Task: estimate the r2SCAN+rVV10 shifted to the HSE06 gap result for KCuMgSe₂ in P2/c.
Answer: 589 nm refractive index along an indicatrix axis inclined at 26° to a 2.24, principal index of refraction at λ = 589 nm with vibration direction 48° from c 2.26 and b-axis refractive index at 589 nm 2.26

Task: estimate the r2SCAN+U+rVV10 shifted to the HSE06 gap result for NaBiCoCl₆ in P-31c.
Answer: ordinary index n_o at 589 nm (E ⊥ c) 1.99 and real part of the refractive index for E ∥ c at 589 nm 1.91

Task: estimate the r2SCAN+U+rVV10 shifted to the HSE06 gap result for LiCaMnCl₅ in C2/c.
Answer: 589 nm refractive index along an indicatrix axis inclined at 19° to a 1.61, b-axis refractive index at 589 nm 1.63 and principal index of refraction at λ = 589 nm with vibration direction 11° from c 1.64

Task: estimate the r2SCAN shifted to the HSE06 gap result for Ba₂CrO₅ in C2/m.
Answer: 589 nm refractive index along an indicatrix axis inclined at 7° to a 2.12, b-axis refractive index at 589 nm 2.18 and n(589 nm) nearly ⊥ ab 2.23

Q: What does r2SCAN+U shifted to the HSE06 gap give for Sr₂CoIrO₆ in P-1?
A: The principal index of refraction at λ = 589 nm with vibration direction 31° from c is 2.77, the 589 nm refractive index along an indicatrix axis inclined at 6° to a is 2.50 and the refractive index for 589 nm light polarised at an angle of 30° to the b-axis is 2.59.

Task: estimate the r2SCAN shifted to the HSE06 gap result for MgNbO₃F in C2/m.
Answer: refractive index at 589 nm nearly parallel to a* 1.79, b-axis refractive index at 589 nm 1.80 and principal index of refraction at λ = 589 nm with vibration direction 6° from c 1.94

Task: estimate the r2SCAN+rVV10 shifted to the HSE06 gap result for Cs₂ReBrCl₅ in I4mm.
Answer: ordinary index n_o at 589 nm (E ⊥ c) 1.90 and real part of the refractive index for E ∥ c at 589 nm 1.94

Q: What does r2SCAN+rVV10 shifted to the HSE06 gap give for C₂₃H₂₄Cl₂CoN₅O₂P in P1?
A: The principal index of refraction at λ = 589 nm with vibration direction 29° from c is 1.69, the refractive index for 589 nm light polarised at an angle of 17° to the b-axis is 1.75 and the 589 nm refractive index along an indicatrix axis inclined at 27° to a is 1.80.

Task: estimate the r2SCAN shifted to the HSE06 gap result for LuGaO₃ in P6₃cm.
Answer: ordinary index n_o at 589 nm (E ⊥ c) 1.96 and real part of the refractive index for E ∥ c at 589 nm 1.95

Q: What does r2SCAN+rVV10 shifted to the HSE06 gap give for C26H42Si2 in P-1?
A: The principal index of refraction at λ = 589 nm with vibration direction 18° from c is 1.59, the 589 nm refractive index along an indicatrix axis inclined at 30° to a is 1.59 and the refractive index for 589 nm light polarised at an angle of 50° to the b-axis is 2.76.

Q: What does r2SCAN shifted to the HSE06 gap give for Cs₂AgH₃ in C2/c?
A: The 589 nm refractive index along an indicatrix axis inclined at 26° to a is 1.87, the principal index of refraction at λ = 589 nm with vibration direction 55° from c is 1.90 and the b-axis refractive index at 589 nm is 1.92.

Task: estimate the r2SCAN shifted to the HSE06 gap result for BaMgSn in Pnma.
Answer: refractive index along the a axis at 589 nm 4.43, b-axis refractive index at 589 nm 3.64 and real part of the refractive index for E ∥ c at 589 nm 4.19

Q: What does r2SCAN shifted to the HSE06 gap give for PrNdCu₂O₂S₂ in P4mm?
A: The ordinary index n_o at 589 nm (E ⊥ c) is 2.67 and the real part of the refractive index for E ∥ c at 589 nm is 2.51.

Task: estimate the r2SCAN shifted to the HSE06 gap with spin–orbit coupling result for BiBr3 in C2/m.
Answer: refractive index at 589 nm normal to the ab plane 2.56, refractive index along the a axis at 589 nm 2.66 and b-axis refractive index at 589 nm 2.67

Q: What does r2SCAN+rVV10 shifted to the HSE06 gap give for C6H4CuN4O2 in P212121?
A: The refractive index along the a axis at 589 nm is 1.82, the b-axis refractive index at 589 nm is 1.66 and the real part of the refractive index for E ∥ c at 589 nm is 2.18.

Q: What does r2SCAN+U shifted to the HSE06 gap give for CsFeBP2O8(OH) in P21/c?
A: The b-axis refractive index at 589 nm is 1.66, the refractive index along the a axis at 589 nm is 1.67 and the refractive index at 589 nm normal to the ab plane is 1.69.